DFT results

Within vdW-DF-C09, MgC2 [P42/mnm, tetragonal] is found to have a hole mass (harmonic mean over directions) of 1.384 m_e.
In6GaBi [P4/mmm, tetragonal] ((100) plane strained biaxially by +1.5%) was studied in optPBE-vdW, where its computed band gap equals 0.00 eV.
C2N2Se4 [P21/c, monoclinic] was studied in PET-MAD-S 1.6+D3(BJ) (machine-learned potential), where its shear modulus (Hill average) equals 4.84 GPa, its Young's modulus (Hill average) equals 12.59 GPa and its Poisson's ratio (Hill average) equals 0.300.
CuSnBi [R-3m, rhombohedral] (under 1.5 GPa pressure) was studied in r2SCAN meta-GGA, where its change in volume equals -2.467 %.
Na3Ag3Zn2NiO6 [P31m] was studied in PET-OMat-S (machine-learned potential), where its elastic constant C44 equals 5.11 GPa, its Poisson's ratio (Hill average) equals 0.407, its longitudinal speed of sound in a polycrystal equals 3.712 km/s, its transverse speed of sound in a polycrystal equals 1.468 km/s and its elastic Debye temperature equals 206.0 K.
BeMg2Se2Te [P3m1, trigonal] was studied in MACE-MPA-0 (machine-learned potential), where its bulk modulus equals 54 GPa.
MgMnRu4Ga2 [P4/mmm, tetragonal] (under 7.5 GPa pressure) was studied in r2SCAN+rVV10, where its net magnetic moment equals 0.18 μB/atom.
Within r2SCAN+D3(BJ), HfZrVS6 [Cm, monoclinic] (ferromagnetic (001) sheets with alternating magnetization) is found to have a largest spin moment on one atom of 1.083 μB and an energy relative to the ferromagnetic start of 1.99 meV per V atom.
Zn4In2AsPN8 [Pm] was studied in GGA-PBEsol (remark: doubtful), where its hole mass (harmonic mean over directions) equals 1.019 m_e.
La2AsBi [R-3m, rhombohedral] was studied in r2SCAN meta-GGA, where its volume equals 33.1 Å³/atom.
Ir5Pd [P-3m1] was studied in GGA-PBEsol, where its computed band gap equals 0.00 eV.
Within r2SCAN meta-GGA, BaSbAs2 [C2/m, monoclinic] (under 2 GPa pressure) is found to have a density of states within about 0.2 eV of the Fermi level of 0.069 states/eV per atom.
Within DFT-LDA, Al3B2Sb5 [I-4m2, tetragonal] is found to have a computed band gap of 0.25 eV.
Within r2SCAN+D3(BJ), V2Sn3S6Se4 [P3m1] (+2% uniaxial strain along [11-20]) is found to have a mean transverse strain of -0.680 %.
Within HSE06 hybrid DFT, PdAgSn6 [P-1, triclinic] (at the lattice parameters of PdNiSn6) is found to have a computed band gap of 0.00 eV.
TiTaCo3Ni [R3m, rhombohedral] was studied in r2SCAN meta-GGA (remark: doubtful), where its volume equals 12.6 Å³/atom.
Within r2SCAN meta-GGA, CuGaO2 [Pna21] (-2.4% uniaxial strain along [001], other dimensions held) is found to have an energy relative to the unstrained cell of 4.772 meV/atom and a uniaxial stress, positive in tension of -5.213 GPa.
LaPt3Ge [P4mm, tetragonal] was studied in PET-OMat-S (machine-learned potential), where its formation energy equals -0.95 eV/atom.
Zn2GaAl3O8 [Cm, monoclinic] was studied in HSE06@PBE, where its computed band gap equals 4.28 eV.
Within GGA-PBEsol, Mg2HgZnSeTe3 [Pm, monoclinic] is found to have a computed band gap of 0.87 eV.
Within SCAN, CrWO3 [R-3c] is found to have a net magnetic moment of 0.92 μB/atom.
Fr2NiF6 [Fm-3m, cubic] was studied in GGA-PBEsol, where its lowest optical phonon at the zone centre (negative if imaginary) equals 48.23 cm⁻¹.
ZrMnIr [Imma, orthorhombic] was studied in r2SCAN meta-GGA, where its computed band gap equals 0.00 eV.
Within SCAN+rVV10, Sc2Se2Te [Immm] (-0.5% biaxial strain in the (001) plane) is found to have a hole mass (harmonic mean over directions) of 0.245 m_e, an energy relative to the unstrained cell of 0.664 meV/atom and a mean in-plane stress, positive in tension of -0.709 GPa.
Within PBEsol+DMFT, PtCoNi [P3m1, trigonal] is found to have a largest lasting moment of a d shell in the paramagnet of 1.475 μB, a largest instantaneous moment of a d shell of 1.855 μB and a mass enhancement of the quasiparticles of 3.033.
Within GGA-PBEsol, FeAu12In3 [P4/mmm, tetragonal] is found to have a density of states within about 0.4 eV of the Fermi level of 0.513 states/eV per atom, a spin polarisation near the Fermi level of -36.37 % and a largest spin moment on one atom of 3.134 μB.
Within vdW-DF-cx, CuBGeS4 [I-4, tetragonal] (remark: doubtful) is found to have a hole mass (harmonic mean over directions) of 0.475 m_e.
GaNbF8 [Cmmm, orthorhombic] was studied in rSCAN, where its computed band gap equals 3.81 eV.
Within r2SCAN meta-GGA, TaTiCo3Cu [R3m, rhombohedral] (under uniaxial strain of +0.8% in the [0001] direction) is found to have a volume of 12.4 Å³/atom.
C5H13N3O3 [P-1] was studied in rVV10 (remark: doubtful: the cell isn't fully relaxed), where its mean electron effective mass equals 8.55 m_e.
Sr3SnS [Pm-3m] was studied in r2SCAN meta-GGA, where its lattice constant a equals 5.641 Å, its density equals 3.826 g/cm³ and its mean distance to the nearest neighbour equals 3.054 Å.
Ta2W3Mo2 [R-3m] was studied in SCAN+rVV10, where its formation energy equals -0.13 eV/atom.